DFT results

Within PBEsol, Na6AgAuO2 [P-6m2] (remark: without LO-TO splitting) is found to have a highest Γ-point phonon frequency of 488 cm^-1. Ru2V [Immm, No. 71] (+0.8% equibiaxial strain in (100)) was studied in r2SCAN (remark: without LO-TO splitting), where its highest Γ-point phonon frequency equals 233 cm^-1. Within HSE06, GaRhIrSc [F-43m, No. 216] (lattice parameters set to ScIrCoGa values) (remark: without LO-TO splitting) is found to have a highest Γ-point phonon frequency of 311 cm^-1. Pd2VTa [P4mm, No. 99] was studied in HSE06 (remark: without LO-TO splitting), where its highest Γ-point phonon frequency equals 273 cm^-1. ordered Na0.5K1.5S [P-4m2, No. 115] was studied in MACE-MPA-0 (machine-learned potential) (remark: without LO-TO splitting), where its highest Γ-point phonon frequency equals 189 cm^-1. Hf6CNO [P312, No. 149] (uniaxial [1-100] strain of -4.5%, laterally clamped) was studied in PBEsol (remark: without LO-TO splitting), where its highest Γ-point phonon frequency equals 657 cm^-1. Ru3W [P63/mmc, No. 194] (lattice parameters set to TaRu3 values) was studied in HSE06 (remark: without LO-TO splitting), where its highest Γ-point phonon frequency equals 229 cm^-1. PbSnNb10 [C2/m, No. 12] (under uniaxial strain of -0.75% in the [100] direction) was studied in PET-OMAD-S (machine-learned potential) (remark: without LO-TO splitting), where its highest Γ-point phonon frequency equals 234 cm^-1. Within r2SCAN, Rb2CaThO4 [P2/m] (remark: without LO-TO splitting) is found to have a highest Γ-point phonon frequency of 527 cm^-1. Sc2CdSe4 [P-42m, No. 111] (lattice parameters set to CdGa2Se4 values) was studied in r2SCAN (remark: without LO-TO splitting), where its highest Γ-point phonon frequency equals 332 cm^-1. ordered In0.6Al0.4As [R3m, No. 160] (3 GPa) was studied in r2SCAN (remark: without LO-TO splitting), where its highest Γ-point phonon frequency equals 384 cm^-1. ZnRh2Nb [I4/mmm, No. 139] was studied in PET-OMat-S (machine-learned potential) (remark: without LO-TO splitting), where its highest Γ-point phonon frequency equals 208 cm^-1. Within PBE0-1/3, AgLi4NBr2 [R-3m] (on the lattice of NaLi4NBr2) (remark: without LO-TO splitting) is found to have a highest Γ-point phonon frequency of 689 cm^-1. Within r2SCAN+rVV10, ZnSnSe2 [P63mc, No. 186] (lattice parameters set to SnZnS2 values) (remark: without LO-TO splitting) is found to have a highest Γ-point phonon frequency of 275 cm^-1. AuTa [Cmme, No. 67] (20 GPa) was studied in PBEsol (remark: without LO-TO splitting), where its highest Γ-point phonon frequency equals 217 cm^-1. CrHfSi2C4 [P3m1, No. 156] was studied in r2SCAN (remark: without LO-TO splitting), where its highest Γ-point phonon frequency equals 798 cm^-1. Within rVV10, BiIn2SbS2 [Cm, No. 8] (under uniaxial strain of -3% in the [010] direction) (remark: without LO-TO splitting) is found to have a highest Γ-point phonon frequency of 254 cm^-1. Al3Au4Hf [P4/mmm, No. 123] was studied in PBEsol (remark: without LO-TO splitting), where its highest Γ-point phonon frequency equals 266 cm^-1. ordered CuIn0.5Al0.5S2 [I-42m, No. 121] (under uniaxial strain of -3% in the [001] direction) was studied in HSE06 (remark: without LO-TO splitting), where its highest Γ-point phonon frequency equals 451 cm^-1. K2PBr5 [I4mm, No. 107] was studied in PBEsol (remark: without LO-TO splitting), where its highest Γ-point phonon frequency equals 383 cm^-1. Within r2SCAN, Ga2AgNaS2Te2 [C2, No. 5] (lattice parameters set to NaAgAl2S2Te2 values) (remark: without LO-TO splitting) is found to have a highest Γ-point phonon frequency of 340 cm^-1. ordered AgTe0.25S1.75 [P1, No. 1] was studied in r2SCAN (remark: without LO-TO splitting), where its highest Γ-point phonon frequency equals 445 cm^-1. CdZn3Se3Te [Cm] (-1.5% uniaxial strain along [001]) was studied in PBEsol (remark: without LO-TO splitting), where its highest Γ-point phonon frequency equals 203 cm^-1. Within PBEsol, Au2PtLa [I4/mmm, No. 139] (remark: without LO-TO splitting) is found to have a highest Γ-point phonon frequency of 152 cm^-1. Within r2SCAN, Sn2Ge4SiC [Fmm2, No. 42] (uniaxial [001] strain of +2.4%, laterally clamped) (remark: without LO-TO splitting) is found to have a highest Γ-point phonon frequency of 534 cm^-1. Ca2BaPAs [P4mm, No. 99] was studied in PET-MAD-S 1.6 (machine-learned potential) (remark: without LO-TO splitting), where its highest Γ-point phonon frequency equals 314 cm^-1. Within HSE06, wurtzite-kesterite ZnAg2SiS4 (under uniaxial strain of -3% in the [001] direction) (remark: without LO-TO splitting) is found to have a highest Γ-point phonon frequency of 533 cm^-1. Within r2SCAN, ordered In0.5Ga0.5As0.25Sb0.75 [Pmm2, No. 25] (-1% equibiaxial strain in (100)) (remark: without LO-TO splitting) is found to have a highest Γ-point phonon frequency of 226 cm^-1. SnV3C2 [P63/mmc, No. 194] was studied in HSE06 (remark: without LO-TO splitting), where its highest Γ-point phonon frequency equals 674 cm^-1. Within PBEsol, ZnPt3 [I4/mmm, No. 139] (remark: without LO-TO splitting) is found to have a highest Γ-point phonon frequency of 193 cm^-1. Within PET-MAD-S 1.6 (machine-learned potential), ordered Hf0.25Zr0.75O2 [C222, No. 21] (remark: without LO-TO splitting) is found to have a highest Γ-point phonon frequency of 801 cm^-1. Within HISS+SOC, MgNb2Ti [P4/mmm] (remark: without LO-TO splitting) is found to have a highest Γ-point phonon frequency of 269 cm^-1.